First-principles data

- monoclinic Co3IrTe8 (C2/m): r2SCAN+rVV10 ρλ along the worst axis 31.6 ×10⁻¹⁶ Ω m²
- tetragonal Sc2MgNi3 (P4/mmm): r2SCAN meta-GGA ρλ along the worst axis 9.68 ×10⁻¹⁶ Ω m²
- orthorhombic Sr2Ag3Sn5 (Ibam): r2SCAN meta-GGA ρλ along the worst axis 112 ×10⁻¹⁶ Ω m²
- orthorhombic Ba3Ag4In4 (Immm): r2SCAN meta-GGA ρλ along the worst axis 31.6 ×10⁻¹⁶ Ω m²
- monoclinic Sc3Cu4Ga2 (C2/m): r2SCAN meta-GGA ρλ along the worst axis 21.5 ×10⁻¹⁶ Ω m²
- orthorhombic LaAu4Si2 (Cmmm): r2SCAN meta-GGA ρλ along the worst axis 15.3 ×10⁻¹⁶ Ω m²
- orthorhombic Ti4Ru3Rh (Pmmm): r2SCAN meta-GGA ρλ along the worst axis 23.6 ×10⁻¹⁶ Ω m²
- rhombohedral SrCa2Mg2Ga2 (R-3m): r2SCAN meta-GGA ρλ along the worst axis 52.1 ×10⁻¹⁶ Ω m²
- monoclinic Ca2Ir2Ge2B (C2/m): r2SCAN meta-GGA ρλ along the worst axis 67.6 ×10⁻¹⁶ Ω m²
- tetragonal MoPd6Au (P4/mmm): r2SCAN meta-GGA ρλ along the worst axis 63.4 ×10⁻¹⁶ Ω m²
- tetragonal La2MgPd4P3 (P-4m2): r2SCAN meta-GGA ρλ along the worst axis 30.3 ×10⁻¹⁶ Ω m²
- rhombohedral Ti2SbS (R3m): r2SCAN meta-GGA ρλ along the worst axis 13.9 ×10⁻¹⁶ Ω m²